With DFT-r2SCAN, we obtain for Ti4MnIr5 (P4/mmm) a L* value of 77, a CIELAB a* of 0.00, a b* of -2 and a CIELAB chroma C* of 2.
Calculations on WFeO₄Cl (P4/nmm) with r²SCAN+U+rVV10 yield a Fe 3d electron count per atom (filled states) of 5.6, a Fe 3d-band center vs. VBM (occupied states) of -5.49 eV, a W 5d electron count per atom (filled states) of 3.1, a W 5d-band center vs. VBM (occupied states) of -3.75 eV, an O 2p electron count per atom (filled states) of 4.9 and an O 2p-band center vs. VBM (occupied states) of -2.37 eV.
With DFT-r2SCAN, we obtain for NiSmGe₂ (Cmcm) a Drude plasma energy ħΩ_p of 4.40 eV, an RMS Fermi velocity of 5.70 ×10⁵ m/s, an electrical resistivity times electron MFP of 15.8 ×10⁻¹⁶ Ω m², a ħω_p,min of 3.38 eV, a Drude plasma energy (maximum over directions) of 4.85 eV and a resistivity–mean free path product along the best axis of 13.1 ×10⁻¹⁶ Ω m².
With r²SCAN+rVV10, we obtain for Sc₃BiTe₂ (Immm) a Bi–Sc nearest-neighbor distance of 2.95 Å and a Sc–Te nearest-neighbor distance of 2.95 Å.
With DFT-r2SCAN, we obtain for Sn₂PtPdSr (I4̄m2) a Drude plasma energy ħΩ_p of 5.24 eV, an RMS Fermi velocity of 7.12 ×10⁵ m/s, an electrical resistivity times electron MFP of 13.2 ×10⁻¹⁶ Ω m², a ħω_p,min of 5.03 eV, a Drude plasma energy (maximum over directions) of 5.34 eV and a resistivity–mean free path product along the best axis of 12.1 ×10⁻¹⁶ Ω m².
Calculations on Li₂HgHF₆ (C2/m) with DFT-r2SCAN yield an average spin moment ms per Hg site including the moments it induces of 1 μ_B.
Calculations on CrSrF₆ (C2/m) with r²SCAN+U yield a magnetisation μ0M of 0.23 T.
With r²SCAN+rVV10, we obtain for CaSr₂Sb₂ (P3̄m1) a C11 of 55.9 GPa, a C12 of 32.1 GPa, a C13 of 22.7 GPa, a C33 of 47.1 GPa, a C44 of 22.3 GPa and a C14 of -7.7 GPa.
Calculations on W₂Ni₂CaSr₃O₁₂ (P1) with DFT-HSE06 yield a largest unsigned sphere-projected magnetic moment among nickel sites of 1.73 μ_B.
With DFT-r2SCAN, we obtain for Ga₂VTi (P4/mmm) a L* value of 75, a CIELAB a* of 0.00, a b* of 1 and a CIELAB chroma C* of 1.
With r²SCAN + spin-orbit coupling, we obtain for BaGeP2 (C2/c) a SOC-induced valence-band spin splitting of 0.00 meV, a linear spin-splitting coefficient for holes of 0.00 eV Å, a conduction-band spin splitting Δc of 0.00 meV and a spin-splitting strength α in the conduction band of 0.00 eV Å.
With DFT-r2SCAN, we obtain for Pt₃YP (I4mm) an Im ε_inter at ħω = 3 eV of 13 and an Im ε_inter at ħω = 5 eV of 7.4.
With DFT-r2SCAN, we obtain for double perovskite MgLa₂GeO₆ an average Bader volume per La atom of 17.3 Å3, an average Bader volume per Mg atom of 4.3 Å3, an average Bader volume per Ge atom of 5.8 Å3 and an average Bader volume per O atom of 12.1 Å3.
Calculations on Au₂RuLa₆O (P2₁/c) with DFT-r2SCAN yield a DOS at EF with SOC of 0.76 per eV per atom.
With DFT-r2SCAN, we obtain for Ti2VGaC (P4/mmm) a reflectance dip wavelength of 600 nm and a reflectance at the dip minimum of 47 %.
With r²SCAN+rVV10, we obtain for ordered SnTe₀.₈S₀.₂ (R3m) a DOS at EF with SOC of 0.001 per eV per atom.
Calculations on Al₅Pt₃Si (C2/c) with DFT-r2SCAN yield an average Bader volume per Pt atom of 34.8 Å3, an average Bader volume per Al atom of 6.6 Å3 and an average Bader volume per Si atom of 14.2 Å3.
With DFT-HSE06, we obtain for NiMgKIO₆ (P312) a calculated direct band gap of 3.98 eV and a calculated band gap with SOC of 3.96 eV.
Calculations on Sc6SnSb5 (C2/m) with r²SCAN+rVV10 yield a calculated band gap with SOC of 0.00 eV.
Calculations on LaZn7 (Immm) with DFT-r2SCAN yield an electric field gradient Vzz at La of -7.87 ×10²¹ V/m², a η of the EFG at La of 0.31, a size of the La NMR quadrupolar coupling CQ of 39.2 MHz and a highest nuclear quadrupole resonance frequency of lanthanum of 8.32 MHz.
With DFT-HSE06, we obtain for AgCrMo2O8 (P-3m1) a calculated bandgap energy of 3.88 eV.
With DFT-r2SCAN, we obtain for MgAg₂K₃F₉ (P4/mmm) a density of states at the Fermi level of 0.21 per eV per atom.
Calculations on RhMn₄Ta (F4̄3m) with DFT-r2SCAN yield an E_f of -0.06 eV/atom.
Calculations on Ba₂Sb₂O₇ (Imma) with DFT-r2SCAN yield an electron effective mass along b of 0.33 m₀, an a-axis electron effective mass of 0.36 m₀ and an electron mass parallel to the c-axis of 0.37 m₀.